{"formula": "orthorhombic Rb₂Se₃ (rubidium selenide)", "sg": "Cmc2₁, No. 36", "case": "electrons as charge carriers", "xc": "HSE06 + spin-orbit coupling", "Seebeck coefficient at 600 K (doping 1e+18 per cm³) [μV/K]": -556, "Seebeck coefficient at 600 K (doping 1e+19 per cm³) [μV/K]": -359, "Seebeck coefficient at 600 K (doping 1e+20 per cm³) [μV/K]": -174, "Seebeck coefficient at 600 K (doping 1e+21 per cm³) [μV/K]": -37}